Simulation summary

rVV10 predicts that monoclinic Li2LaSbTe3S (Pm) has a hole effective mass mh* harmonically averaged over directions of 0.315 mₑ.
GLLB-SC predicts that monoclinic C5H4Br2OS2 (C2/c) has a theoretical smallest valence-to-conduction band gap at the same k-point of 3.844 eV.
PBEsol+DMFT predicts that tetragonal Rb2MoOCl5 (I4mm) (fixed K2MoOCl5 cell) has a theoretical energy band gap of 1.02 eV.
GGA-PBEsol predicts that orthorhombic Pt-Cu-Zn compound Pt2CuZn (Cmmm) has a DOS near EF (about ±0.2 eV) of 0.405 states/eV per atom, an average vF of 6.436 10⁵ m/s, a shear modulus (VRH average) of 69.86 GPa, a Hill-averaged Young's modulus of 189.1 GPa, an energy per atom referenced to the I4/mmm structure of 3.31 meV/atom and a Poisson's ratio (Hill) of 0.353.